Computed values

PBEsol predicts that In2CO (space group #166) has a bulk modulus of 131 GPa.

MACE-MPA-0 (machine-learned potential) gives Sr3Lu4O9 (space group R3) a bulk modulus of 118 GPa.

PBEsol predicts that SrZn3Al4 (space group #123) has a bulk modulus of 68 GPa.

HISS gives Hf2AgIn (space group #123) a bulk modulus of 111 GPa.